DFT results

Within rev-vdW-DF2, Mo(HN(CH3)2)(N(CH3)2)2(NH) adsorbed on Mo/N-terminated β-Mo2N(001) is found to have a closest Mo(ads)–N(surf) contact of 2.03 Å, a shortest adsorbate-surface Mo-Mo bond length of 2.58 Å, a closest N(ads)–Mo(surf) contact of 2.14 Å, a max. Mo-N bond length (adsorbate) of 2.37 Å and a max. C-N bond length (adsorbate) of 1.48 Å.